DFT results

Formula, Case, Method, Remark, Change in the cell's dipole moment on adsorption (positive if its positive end points outward) [e Å], Zero-point energy (ZPE) contribution to the adsorption energy [eV], "ΔS_ads^harm at 250 °C, 1 bar [J/(mol K)]"
"W native oxide, modeled as a-WO₃ with 4.1 OH/nm²", "aniline adsorbed, 1.46 nm² periodic slab model", r2SCAN+rVV10, one patch of a glass that a learned potential made, 0.50, 0.04, -183